Computed values

compound & case & theory & remark & result \\
\hline
bare TiSi$_2$ (001) substrate (C54 phase) & surface Ti atom (bonded to H and 8 Si; level with the adsorbate-free surface's top heavy atom) beside intact adsorbed trisilylamine, at a coverage of 0.64/nm² & RPBE ΔSCF on r2SCAN+rVV10 geometries & its lab check passed, but had no case like this; the thin slab distorts; the surface is metastable, as it has a lower form; its calibration, in a metal, may not carry over; at best metastable, as a reacted form is lower; a bond of the surface opens & BE(Ti 2p3/2) relative to the Fermi edge with single-line experimental calibration 453.69 eV \\
clean anatase TiO$_2$(101) surface & surface Ti atom (bonded to 5 O, and to Cl of the adsorbate; 0.8 Å below the adsorbate-free surface's top heavy atom) beside the adsorbed product of the step MoO2Cl2 → MoO2Cl* + Cl*, at a coverage of 0.86/nm² & PBEsol ΔSCF on r2SCAN+rVV10 geometries & its lab check passed, but had no case like this; its calibration, in a metal, may not carry over; the product may have lower forms; less sure for a transition metal in a compound & Ti 2p3/2 XPS peak position on a binding-energy scale zeroed at the adsorbate-free surface's vacuum level and calibrated with one measured line 462.80 eV \\
bare TiN (100) substrate & surface Ti atom (bonded to 5 N, and to F of the adsorbate; 0.1 Å below the adsorbate-free surface's top heavy atom; one of 2 alike) beside intact adsorbed hexafluorobutadiene, at a coverage of 0.86/nm² & RPBE ΔSCF on r2SCAN+rVV10 geometries & its lab check passed, but had no case like this; partly dissociated, with a bond stretched by over 18%; its calibration, in a metal, may not carry over; at best metastable, as a reacted form is lower & BE(Ti 2p3/2) relative to the Fermi edge with single-line experimental calibration 455.02 eV \\
sandwich of non-crystalline HfO$_2$ between TiN(001) slabs (oxygen content raised by 5.2 atoms per nm²) & Ti atom (bonded to 5 N at 1.97 to 2.14 Å; 2.3 Å from the defect's centre; in the electrode's outer plane) at an O vacancy (2.1 Å into the amorphous HfO2 from the electrode's outer plane) in a stack & r2SCAN ΔSCF & atoms' shifts narrowly missed their lab check; one small model of the interface; the stack has a lower, rebuilt form; includes a wider rearrangement of the stack; atoms move off their sites & Ti 2p3/2 XPS peak position in binding energy (E$_F$ = 0, calibrated to one measured peak) 455.44 eV; Ti 2p BE shift vs. the mean BE inside the defect-free electrode 0.38 eV \\
TiN(111)/o-Hf$_{0.5}$Zr$_{0.5}$O$_2$/TiN(111) capacitor with 5.6 excess O atoms/nm² & mean line of the regular Ti atoms inside the electrode in a stack & LAK ΔSCF on r2SCAN geometries & one small model of the interface; the oxide has a head-to-head domain wall & Ti 2p3/2 XPS peak position in binding energy (E$_F$ = 0, calibrated to one measured peak) 455.02 eV \\
bare RuAl (110) substrate & Ti atom (bonded to 4 Cl, and to Ru of the surface) of intact adsorbed TiCl4, at a coverage of 1.00/nm² & PBEsol ΔSCF on r2SCAN+rVV10 geometries & its lab check passed, but had no case like this; partly dissociated, with a bond stretched by over 18%; its calibration, in a metal, may not carry over; at best metastable, as a reacted form is lower; less sure for a transition metal in a compound & BE(Ti 2p3/2) relative to the Fermi edge with single-line experimental calibration 454.64 eV \\